Calculated properties

HSE06 gives a Mg-for-Hf substitution neighboring a W-for-Hf substitution (Mg(Hf)–W(Hf)) in m-HfO2 (charge -2, spin 1, about C1 symmetry, nucleus: W with 7 O at 1.96 to 2.22 Å, part of the defect and with the most spin) (remark: transition-metal guests' couplings missed their lab check; the orbital term is left out, and may be large; the isotropic part lacks core polarization; in a test radical the isotropic part was over 25% off the all-electron value) an axial ¹⁸³W hyperfine coupling b (A∥ = a + 2b) of 10.4 MHz.